- clean (001)-oriented C54 TiSi2 surface, Si atom (bonded to 3 Cl and Si) of intact adsorbed Si2Cl6, coverage 0.64 per nm²: RPBE ΔSCF on r²SCAN+rVV10 geometries (remark: not checked against measurements; the thin slab distorts; the surface is metastable, as it has a lower form; partly dissociated, with a bond stretched by over 18%; at best metastable, as a reacted form is lower; a bond of the surface opens) Si 2p3/2 XPS chemical shift vs. Si bonded to 3 Cl and Si in Si2Cl6 vapor with the adsorbate-free substrate's work function added -3.20 eV
- B-for-Si substitution at an undercoordinated Si site (three Si–N back bonds, one dangling bond) near the interface in SiO2-capped Si3N4, 6.8 Å into the amorphous Si3N4 from interface 1: HSE (remark: one site in one model) net magnetic moment (spin only) in charge state -1 1 μ_B, shortest bond length of the B atom, to N, charge state -1 1.457 Å, IAO partial charge on B (charge state -1) 0.42 e, maximum on-site spin moment from Hirshfeld partitioning, on Si, charge state -1 0.26 μ_B
- [GeCl3(OH)](aq), tetrahedral, singlet: B3LYP-D4/C-PCM with no outer waters maximum harmonic vibrational wavenumber 3733 cm⁻¹
- low-density amorphous InGaZnO4 (4.75 g/cm³), Zn atom (bonded to 4 O; 2.94 Å from the defect) at an O vacancy holding one H (charge -1; as H on metal; the missing O was bonded to 1 In and 2 Ga; nearest metals Ga at 1.6 Å, Ga at 1.8 Å, In at 2.3 Å, Zn at 3.2 Å and Zn at 3.2 Å): r²SCAN (remark: not checked against measurements; a learned potential made the glass; metals trap two of the electrons, and in HSE06 such forms are almost never as stable as charge +1; without the cell's charged background, about 0.2 eV higher per unit of positive charge; with the core hole its sign may differ) initial-state chemical shift of the Zn 1s binding energy from its mean in the defect-free film -0.17 eV, ΔE_B(Zn 1s, initial state) with respect to the same site in the defect-free cell -0.30 eV
- OH-terminated amorphous Al2O3 (7.2 OH nm⁻²), inhibitor layer of 1,2-ethanedithiol (bound by ethanedithiol + OH* → C2H5S2* + H2O), 1.11 nm² cell: HSE06-D3(BJ)//r²SCAN+rVV10 (remark: r2SCAN+rVV10 missed its lab check on layers' densities and losses; one patch of a glass that a learned potential made; the slab has a lower form) reaction energy per additional molecule on increasing the coverage from 0 to 0.9 nm⁻² -0.39 eV, reaction energy per additional molecule on increasing the coverage from 0.9 to 1.8 nm⁻² -0.60 eV
- the gas-phase ion-pair formation e⁻ + SiEt(OMe) → SiEt⁺ + OCH3⁻ + e⁻: ωB97M-V//ωB97X-D3(BJ) (remark: not checked against measurements) thermodynamic threshold (T = 0 K) 9.82 eV
- uncovered W(100) substrate, one impact of a neutral 25 eV He atom, incident along the normal, on a line that passes 0.42 Å from W at the top and 1.76 Å from W 1.5 Å below the top, slab at 0 K: r²SCAN molecular dynamics (remark: one trajectory, not a mean) final KE of the retained atoms (t = 93 fs) 0.52 eV, potential-energy increase ΔE_p in the final frame, at 93 fs 1.01 eV, cumulative energy removed by heat-bath damping at the end of the run (t = 93 fs) 0.02 eV
- dissociation of cyclo[CH(SiI)CHCHCHCH]* into cyclo[CH(Si)CHCHCHCH]* and I* on the Si-terminated PtSi(011) surface (axes b < a < c): optB88-vdW//rev-vdW-DF2 (remark: the same calculation in rev-vdW-DF2 missed its lab check; the saddle has no imaginary mode on a rigid slab) reaction barrier measured from the adsorbed reactant 0.52 eV
- the gas-phase reaction TaCl4(NEtMe) → TaCl4(NHMe) + C2H4: transition-state theory on ωB97M-V//PBE0-D3(BJ) (remark: not checked against measurements) lg(k∞/s⁻¹) at T = 200 °C -15.4, lg(k∞/s⁻¹) at T = 300 °C -10.3, lg(k∞/s⁻¹) at T = 400 °C -6.6
- Σ7 (321) symmetric tilt boundary about [-111] in CsCl-type NiAl with silicon in place of nickel, 1.09 solute atoms per nm²: RPBE (remark: not checked against measurements) energy of segregation from the same kind of site in bulk NiAl to the most stable site (negative if bound) -1.20 eV
- additional phosphorus atom in the amorphous WN matrix, relaxed from the largest voids, mean over sites: PBEsol on r²SCAN geometries (remark: not checked against measurements; a learned potential made the glass; the glass settled further at some sites) dissolution energy relative to bulk P 0.34 eV
- gaseous SiF2(NHMe)⁺, cation of: difluoro(methylamido)silicon: ωB97M-V//ωB97X-D3(BJ) multiplicity of the electronic ground state 1
- Zn and Si co-doped wurtzite GaN (16.7% and 16.7% of cation sites, respectively), stress-free, one quasi-random Ga32Zn8Si8N48 cell, single domain: GGA-PBEsol (remark: not checked against measurements) elastic constant C11 337 GPa, elastic constant C12 128 GPa, elastic constant C13 97 GPa, elastic constant C33 374 GPa, elastic constant C44 89 GPa
- appearance of H⁺ from gaseous IrHCl2 under electron impact (co-products: IrCl2 + 2 e⁻): r²SCAN-D4//ωB97X-D3(BJ) (remark: not checked against measurements) thermodynamic threshold (T = 0 K) 16.44 eV
- Si (elemental silicon), Tc_{Si}, charge +1, spin 1, about Td symmetry: DD-PBE0 on HSE06 geometries (remark: not fully relaxed) total spin-up minus spin-down population of the Si atoms 0.31 electrons, total spin-up minus spin-down population of the Tc atoms 1.69 electrons
- unsupported 4-cation-layer (001) slab cleaved from ferroelectric o-HfO2 (Pca21), polar axis c, in-plane lattice relaxed, with areas as cut, bare, faces named by its polarization as cut: r²SCAN+rVV10 (remark: not checked against measurements; the film left that phase as it relaxed, and what it became depends on the search) mean cation q_Bader (cation layer 1 from the +P face) 2.59 e, mean cation q_Bader (cation layer 2 from the +P face) 2.65 e, mean cation q_Bader (cation layer 3 from the +P face) 2.65 e, mean cation q_Bader (cation layer 4 from the +P face) 2.59 e
- SiO2/Si(110), O atom (bonded to 1 H at 1.00 Å and 2 Si at 1.74 Å; bonded to the added H; 2.6 Å into the amorphous SiO2 from the interface) at interstitial H (charge +1; 3.0 Å into the amorphous SiO2 from the interface) in a stack: PBEsol ΔSCF on HSE06 geometries (remark: atoms' shifts narrowly missed their lab check; one small model of the interface) oxygen 1s binding energy minus its average over the interior of the amorphous SiO2 lacking the defect 2.93 eV, O 1s ΔBE (initial-state part, ref. mean BE inside a-SiO2 without the defect) 3.05 eV, ΔBE(O 1s), final-state component, w.r.t. avg. BE inside defect-free a-SiO2 -0.12 eV
- the aqueous cleavage of the Ge-O bond of Ge(OH)3-OSi(OH)3 (a cluster model of SiGe's oxide) by HF, 3 further explicit waters, etchant at 1 mol/L, associative path: LC-ωPBE-D3(BJ)/SMD//B3LYP-D4 (remark: this method missed its lab check) Gibbs energy of activation at 25 °C taken as the largest increase from the reactants or any preceding minimum 33.2 kJ mol⁻¹, per-bond log10 TST rate (rate in s⁻¹) for 1 M etchant at T = 25 °C 7.0
- polar orthorhombic (Pca21) HfO2 with Si on 6.25% of the cation sites, (111) film at 0% biaxial strain, one quasi-random Hf30Si2O64 cell, uniform polarization reversal with the polar and spacer layers swapping roles: r²SCAN (remark: not checked against measurements; another path to the same state is lower) ferroelectric switching barrier 18.8 meV per formula unit
- RuSi (ruthenium monosilicide) in Pm-3m, O trapped at a vacancy of Si: RPBE on rescaled r²SCAN geometries (remark: not checked against measurements) log10 of the vacancy concentration per host atom required to trap 50% of the O at 100 °C -13.4, log10 of the vacancy concentration per host atom required to trap 50% of the O at 400 °C -7.4, log10 of the vacancy concentration per host atom required to trap 50% of the O at 800 °C -4.6
- O vacancy with one extra N atom near the interface between (001)-oriented bixbyite In2O3 and an amorphous Al2O3 overlayer, 0.0 Å into the bixbyite In2O3 from interface 1: HISS (remark: one site in one model; a metastable level in HSE06; includes a wider rearrangement of the stack; the same calculation in HSE06 missed its lab check) E(+2/+1) − E_V in bixbyite In2O3 2.40 eV, E(+1/0) − E_V in bixbyite In2O3 1.65 eV
- ScNiAl2 in Cmcm: HSE (remark: not checked against measurements) A_FS (sum of spin-up and spin-down) 19.2 Å⁻², Fermi velocity averaged over the Fermi surface 6.55 ×10⁵ m/s, Fermi-level DOS per atom 0.328 states/(eV atom)
- gaseous MnOBr⁺, sextet, rearranged, cation of: bromooxomanganese: ωB97X-D3(BJ) zero-point vibrational energy (ZPVE) 0.090 eV
- H-transfer step from adsorbed RuO(OH) to the Ru(10-11) surface, RuO(OH)* → RuO2* + H*: optB88-vdW//rev-vdW-DF2 (remark: the same calculation in rev-vdW-DF2 missed its lab check) reaction barrier measured from the adsorbed reactant 1.00 eV
- dissociation of adsorbed Al(C2H5)Br2 into Al(C2H5)Br* and Br* on Al-terminated Al3Ta(110): r²SCAN+rVV10//rev-vdW-DF2 (remark: this method puts whole depositions too far uphill) reaction energy at infinite separation of the adsorbed species 0.44 eV
- HfO2 with an interfacial layer of SiO2 on Si0.5Ge0.5(001) strained to match silicon, mean line of the regular Si atoms inside the amorphous SiO2 on the channel's upper face in a stack: r²SCAN ΔSCF on HSE06 geometries (remark: one small model of the interface; the alloy is an ordered stand-in; includes this model's interface dipole) binding energy E_b of silicon 2p electrons from the top of the Si0.5Ge0.5 valence band, anchored to one experimental line 103.59 eV
- cluster of 3 Ru atoms on pristine, unpassivated wurtzite ZnO(10-10), lowest form found, unreacted with the surface: rev-vdW-DF2 (remark: the same calculation in r2SCAN+rVV10 missed its lab check; rests on an intact structure that is metastable against reacting with the surface; the flat form isn't level) per-atom dissociation energy of the supported cluster into isolated adatoms 1.77 eV, binding energy of one atom to the rest of the adsorbed cluster, relative to an isolated adatom (positive if bound) 2.36 eV
- amorphous 3:1:1 indium-gallium-zinc oxide, O atom (bonded to 3 In; 3.84 Å from the defect) at an O vacancy (charge 0; the missing O was bonded to 4 In; nearest metals In at 1.9 Å, In at 2.0 Å, In at 2.6 Å, In at 2.6 Å and In at 3.6 Å): HSE06 on r²SCAN geometries (remark: such values missed their lab check; a learned potential made the glass) oxygen-17 quadrupolar coupling C_Q -4.40 MHz
- EtOH adsorbed on bare bixbyite In2O3(111), coverage 0.56 per nm², intact: rev-vdW-DF2//r²SCAN+rVV10 adsorbate binding energy E_b (more negative = stronger binding) -1.03 eV
- one Sc atom on a free-standing graphene membrane with a H-terminated nanopore made by removing one six-membered ring, with 6 rim atoms bearing one H each, at the transition state for passing through: r²SCAN+rVV10 deformation energy of the sheet 2.34 eV
- (0001)-oriented wurtzite AlN between short-circuited oxygen-terminated IrO2(101) electrodes, 8 cation planes thick, rutile IrO2 strained to fit the film, single domain: PBEsol with a finer k-mesh on r²SCAN+rVV10 geometries (remark: the same calculation in HSE06 missed its lab check; an electrode reconstructed; an interface reacted) Schottky barrier for electrons Φ_Bn (P away from the contact) 2.85 eV, n-type Schottky barrier with polarisation pointing towards the interface 2.51 eV, hole Schottky barrier height with polarization pointing away from the interface 1.36 eV, Schottky barrier for holes Φ_Bp (P toward the contact) 1.69 eV
- IrAl(110) slab with one Cu atom substituted at the Al site 4.4 Å below its Al/Ir-terminated surface: RPBE on rescaled rev-vdW-DF2 geometries (remark: the same calculation in rev-vdW-DF2 missed its lab check on pure metals) substitutional formation energy E_form (Cu supplied by solid copper, Al removed to solid aluminum) 2.01 eV